Computed values

With transition-state theory on optB88-vdW//r2SCAN+rVV10, we obtain for the reaction Ru(PhEt)(Et-chd) → Ru(PhEt)* + Et-chd (Ru(PhEt)(Et-chd) = (1-ethyl-1,4-cyclohexadiene)(ethylbenzene)ruthenium) on a-HfO2 (6.7 OH/nm²) (10 Pa gas pressure, 1.19 nm² cell) (remark: r2SCAN+rVV10 missed its lab check on sticking probabilities; a higher saddle may lie on the way; a lower path may exist; a structure isn't fully relaxed; crowded by its periodic images; one patch of a glass that a learned potential made; the saddle may be that of another motion; with estimated vibrations) a lg(r_net / s⁻¹) per site, competing pathways excluded, T = 150 °C of -17.4, a lg(r_net / s⁻¹) per site, competing pathways excluded, T = 250 °C of -12.8, a lg(r_net / s⁻¹) per site, competing pathways excluded, T = 350 °C of -11.1 and a lg(r_net / s⁻¹) per site, competing pathways excluded, T = 450 °C of -9.9.
Calculations on the reaction BuSH → SBu* + H* (by S-H scission, on the surface's metal atoms; BuSH = butanethiol) on pristine TiN(100) (10 Pa gas pressure, 1.16 nm² cell) with transition-state theory on optB88-vdW//r2SCAN+rVV10 (remark: r2SCAN+rVV10 missed its lab check on sticking probabilities; a structure isn't fully relaxed; assumes that the H is carried off) yield a lg(r_net / s⁻¹) per site, competing pathways excluded, T = 150 °C of 4.3, a lg(r_net / s⁻¹) per site, competing pathways excluded, T = 250 °C of 3.8, a lg(r_net / s⁻¹) per site, competing pathways excluded, T = 350 °C of 3.3 and a lg(r_net / s⁻¹) per site, competing pathways excluded, T = 450 °C of 2.9.
Calculations on the reaction PCl3 → PCl2* + Cl* on H-passivated Si(100)-2×1 with each dimer atom bonded to one H (10 Pa gas pressure, 1.18 nm² cell) with transition-state theory on ωB97M-V//r2SCAN+rVV10 (remark: r2SCAN+rVV10 missed its lab check on sticking probabilities; with estimated vibrations) yield a lg(r_net / s⁻¹) per site, competing pathways excluded, T = 150 °C of -17.3, a lg(r_net / s⁻¹) per site, competing pathways excluded, T = 250 °C of -14.0, a lg(r_net / s⁻¹) per site, competing pathways excluded, T = 350 °C of -11.8 and a lg(r_net / s⁻¹) per site, competing pathways excluded, T = 450 °C of -10.1.
With transition-state theory on optB88-vdW//r2SCAN+rVV10, we obtain for the reaction O-H* + MoO2Cl2 → O-MoO2Cl* + HCl at a full inhibitor layer of butylphosphonic acid (bound by BuPO3H2 + OH* → PC4H10O3* + H2O; 3.4 per nm²) on a-TiO2 (4.1 OH/nm²) (10 Pa gas pressure, 1.46 nm² cell) (remark: not checked against measurements; a higher saddle may lie on the way; an unconfirmed saddle; one patch of a glass that a learned potential made; the separated products may be too high; with estimated vibrations) a lg(r_net / s⁻¹) per site, competing pathways excluded, T = 250 °C of -22.4, a lg(r_net / s⁻¹) per site, competing pathways excluded, T = 400 °C of -17.6 and a lg(r_net / s⁻¹) per site, competing pathways excluded, T = 550 °C of -14.5.
With transition-state theory on rev-vdW-DF2//r2SCAN+rVV10, we obtain for the reaction Ru(tmm)(CO)3 → C7H5O3Ru* + H* (by C-H scission; Ru(tmm)(CO)3 = tricarbonyl(trimethylenemethane)ruthenium) at a full inhibitor layer of butylphosphonic acid (bound by BuPO3H2 → PC4H10O3* + ½ H2; 5.7 per nm²), less one molecule per cell, on clean (0001) facet of Ru (10 Pa gas pressure, 1.57 nm² cell) (remark: not checked against measurements; assumes that the H is carried off; from a constrained structure, not a true saddle; the reference layer relaxed to a lower form; the top may be a constrained point on the way into the layer; with estimated vibrations) a lg(r_net / s⁻¹) per site, competing pathways excluded, T = 150 °C of -24.5, a lg(r_net / s⁻¹) per site, competing pathways excluded, T = 250 °C of -20.1 and a lg(r_net / s⁻¹) per site, competing pathways excluded, T = 350 °C of -17.0.
With transition-state theory on optB88-vdW//r2SCAN+rVV10, we obtain for the reaction Hf(MeCp)2Me(OMe) → Hf(MeCp)2(OMe)* + Me* (Hf(MeCp)2Me(OMe) = methoxo(methyl)bis(methylcyclopentadienyl)hafnium) on amorphous Al2O3 with 7.2 OH per nm² (2.22 nm² cell, gas at 10 Pa) (remark: r2SCAN+rVV10 missed its lab check on sticking probabilities; includes a rearrangement of the surface; one patch of a glass that a learned potential made; other bonds change too; the product can fall back, so it assumes a further step that takes 1 s; the slab has a lower form; with estimated vibrations) a lg(r_net / s⁻¹) per site, competing pathways excluded, T = 150 °C of -9.4, a lg(r_net / s⁻¹) per site, competing pathways excluded, T = 250 °C of -11.2, a lg(r_net / s⁻¹) per site, competing pathways excluded, T = 350 °C of -12.4 and a lg(r_net / s⁻¹) per site, competing pathways excluded, T = 450 °C of -13.2.
With transition-state theory on optB88-vdW//r2SCAN+rVV10, we obtain for the reaction O-H* + Ru(EtCp)(dmpd) → O-Ru(EtCp)* + Hdmpd (Ru(EtCp)(dmpd) = (2,4-dimethylpentadienyl)(ethylcyclopentadienyl)ruthenium) at a full inhibitor layer of acetic acid (bound by AcOH + OH* → C2H3O2* + H2O; 0.7 per nm²) on methylated amorphous SiO2 as a model for SiOCH, with 2.8 Si–CH3 nm⁻² and 1.4 OH nm⁻² (10 Pa gas pressure, 1.45 nm² cell) (remark: not checked against measurements; one patch of a glass that a learned potential made; the slab may have a lower form; the top may be a constrained point on the way into the layer; with estimated vibrations) a lg(r_net / s⁻¹) per site, competing pathways excluded, T = 150 °C of -11.9, a lg(r_net / s⁻¹) per site, competing pathways excluded, T = 250 °C of -8.7 and a lg(r_net / s⁻¹) per site, competing pathways excluded, T = 350 °C of -6.7.
With transition-state theory on ωB97M-V//r2SCAN+rVV10, we obtain for the reaction N-H* + MoO2Cl2 → N-MoO2Cl* + HCl at a full inhibitor layer of CF3COOH (bound by CF3COOH + NH2* → C2O2F3* + NH3; 3.4 per nm²), less one molecule per cell, on non-crystalline Si3N4 with 4.3 surface NH2 and 4.3 surface NH per square nanometer (10 Pa gas pressure, 1.16 nm² cell) (remark: not checked against measurements; its edge-sharing tetrahedra may be unusually reactive; one patch of a glass that a learned potential made; the slab has a lower form; with estimated vibrations) a lg(r_net / s⁻¹) per site, competing pathways excluded, T = 250 °C of -2.4, a lg(r_net / s⁻¹) per site, competing pathways excluded, T = 400 °C of -2.0 and a lg(r_net / s⁻¹) per site, competing pathways excluded, T = 550 °C of -1.8.
Calculations on the reaction O-H* + MoO2Cl2 → O-MoOCl2(OH)* on amorphous InGaZnO4 with 6.9 OH per nm² (1.16 nm² cell, gas at 10 Pa) with transition-state theory on r2SCAN+rVV10 (remark: this method missed its lab check on sticking probabilities; a lower path may exist; one patch of a glass that a learned potential made; the adsorbed molecule has a nearly broken bond; the product can fall back, so it assumes a further step that takes 1 s; the slab has a lower form; with estimated vibrations) yield a lg(r_net / s⁻¹) per site, competing pathways excluded, T = 150 °C of -2.6, a lg(r_net / s⁻¹) per site, competing pathways excluded, T = 250 °C of -1.7, a lg(r_net / s⁻¹) per site, competing pathways excluded, T = 350 °C of -1.1 and a lg(r_net / s⁻¹) per site, competing pathways excluded, T = 450 °C of -2.0.
Calculations on the reaction Ru(tmm)(CO)3 → Ru(tmm)(CO)2* + CO* (Ru(tmm)(CO)3 = tricarbonyl(trimethylenemethane)ruthenium) at a full inhibitor layer of butanal (bound by butanal → C4H7O* + ½ H2; 4.0 per nm²), less one molecule per cell, on clean (110) facet of W (10 Pa gas pressure, 1.48 nm² cell) with transition-state theory on optB88-vdW//r2SCAN+rVV10 (remark: not checked against measurements; from a constrained structure, not a true saddle; the inhibitors move aside, over an unknown barrier; the rate leaves out the wait in a deeper state, so may be far too fast; the top may be a constrained point on the way into the layer; with estimated vibrations) yield a lg(r_net / s⁻¹) per site, competing pathways excluded, T = 150 °C of -7.8, a lg(r_net / s⁻¹) per site, competing pathways excluded, T = 250 °C of -7.0 and a lg(r_net / s⁻¹) per site, competing pathways excluded, T = 350 °C of -6.4.
Calculations on the reaction OH* + AcOH → OAc* + H2O (AcOH = acetic acid) on wurtzite CoO(0001) with 5.7 bridging OH per nm² (a model of native cobalt oxide) (10 Pa gas pressure, 1.40 nm² cell) with transition-state theory on rev-vdW-DF2//r2SCAN+rVV10 (remark: this method missed its lab check on sticking probabilities; an upper limit; no saddle was found; this method nearly closes the oxide's gap; with estimated vibrations) yield a lg(r_net / s⁻¹) per site, competing pathways excluded, T = 150 °C of 4.5, a lg(r_net / s⁻¹) per site, competing pathways excluded, T = 250 °C of 4.5, a lg(r_net / s⁻¹) per site, competing pathways excluded, T = 350 °C of 4.4 and a lg(r_net / s⁻¹) per site, competing pathways excluded, T = 450 °C of 4.4.
Calculations on the reaction Ti(NMe2)4 → C8H23N4Ti* + H* (by C-H scission; Ti(NMe2)4 = tetrakis(dimethylamido)titanium) on clean (111) facet of Cu (10 Pa gas pressure, 0.88 nm² cell) with transition-state theory on optB88-vdW//r2SCAN+rVV10 (remark: r2SCAN+rVV10 missed its lab check on sticking probabilities; assumes that the H is carried off; crowded by its periodic images; with estimated vibrations) yield a lg(r_net / s⁻¹) per site, competing pathways excluded, T = 150 °C of -0.2, a lg(r_net / s⁻¹) per site, competing pathways excluded, T = 250 °C of -1.0, a lg(r_net / s⁻¹) per site, competing pathways excluded, T = 350 °C of -1.4 and a lg(r_net / s⁻¹) per site, competing pathways excluded, T = 450 °C of -1.8.
Calculations on the reaction [C6H5N]H* + ZnEt2 → [C6H5N]ZnEt* + C2H6 (ZnEt2 = diethylzinc) at a full inhibitor layer of aniline (bound by aniline → C6H6N* + ½ H2; 2.6 per nm²) on clean (110) facet of Mo (10 Pa gas pressure, 1.54 nm² cell) with transition-state theory on optB88-vdW//r2SCAN+rVV10 (remark: not checked against measurements; its electronic state is in doubt; with estimated vibrations) yield a lg(r_net / s⁻¹) per site, competing pathways excluded, T = 150 °C of -9.5, a lg(r_net / s⁻¹) per site, competing pathways excluded, T = 250 °C of -7.6 and a lg(r_net / s⁻¹) per site, competing pathways excluded, T = 350 °C of -6.4.
With transition-state theory on optB88-vdW//r2SCAN+rVV10, we obtain for the reaction Si-H* + PH3 → Si-PH2* + H2 on Si0.5Ge0.5(100)(2×1) at 1 ML H coverage (one H on each dimer atom) (10 Pa gas pressure, 1.22 nm² cell) (remark: r2SCAN+rVV10 missed its lab check on sticking probabilities; one random arrangement of the alloy; with estimated vibrations) a lg(r_net / s⁻¹) per site, competing pathways excluded, T = 150 °C of -20.6, a lg(r_net / s⁻¹) per site, competing pathways excluded, T = 250 °C of -16.4, a lg(r_net / s⁻¹) per site, competing pathways excluded, T = 350 °C of -13.6 and a lg(r_net / s⁻¹) per site, competing pathways excluded, T = 450 °C of -11.5.
With transition-state theory on HSE06-D3(BJ)//r2SCAN+rVV10, we obtain for the reaction Ru(chd)(CO)3 → Ru(chd)(CO)2* + CO (Ru(chd)(CO)3 = tricarbonyl(1,3-cyclohexadiene)ruthenium) on a-Ta2O5 (4.7 OH/nm²) (10 Pa gas pressure, 1.27 nm² cell) (remark: r2SCAN+rVV10 missed its lab check on sticking probabilities; a lower path may exist; one patch of a glass that a learned potential made; the slab has a lower form) a lg(r_net / s⁻¹) per site, competing pathways excluded, T = 150 °C of -6.8, a lg(r_net / s⁻¹) per site, competing pathways excluded, T = 250 °C of -5.5, a lg(r_net / s⁻¹) per site, competing pathways excluded, T = 350 °C of -4.8 and a lg(r_net / s⁻¹) per site, competing pathways excluded, T = 450 °C of -4.3.
Calculations on the reaction O-H* + Ru(EtCp)2 → O-Ru(EtCp)* + EtCpH (Ru(EtCp)2 = bis(ethylcyclopentadienyl)ruthenium) at a full inhibitor layer of bis(dimethylamino)dimethylsilane (bound by SiMe2(NMe2)2 + 2 H* → SiC4H13N* + C2H7N; 2.0 per nm²), less one molecule per cell, on amorphous WO3 with 4.1 OH per nm² (a model of tungsten's native oxide) (1.46 nm² cell, gas at 10 Pa) with transition-state theory on HSE06-D3(BJ)//r2SCAN+rVV10 (remark: not checked against measurements; from a constrained structure, not a true saddle; one patch of a glass that a learned potential made; with estimated vibrations) yield a lg(r_net / s⁻¹) per site, competing pathways excluded, T = 150 °C of -12.9, a lg(r_net / s⁻¹) per site, competing pathways excluded, T = 250 °C of -10.6 and a lg(r_net / s⁻¹) per site, competing pathways excluded, T = 350 °C of -9.1.
With transition-state theory on optB88-vdW//r2SCAN+rVV10, we obtain for the reaction [C6H5N]H* + MoO2Cl2 → [C6H5N]MoO2Cl* + HCl at a full inhibitor layer of aniline (bound by aniline → C6H6N* + ½ H2; 2.0 per nm²) on clean (0001) facet of Co (10 Pa gas pressure, 1.47 nm² cell) (remark: not checked against measurements; from a constrained structure, not a true saddle; the separated products may be too high; with estimated vibrations) a lg(r_net / s⁻¹) per site, competing pathways excluded, T = 250 °C of 4.2, a lg(r_net / s⁻¹) per site, competing pathways excluded, T = 400 °C of 4.1 and a lg(r_net / s⁻¹) per site, competing pathways excluded, T = 550 °C of 3.8.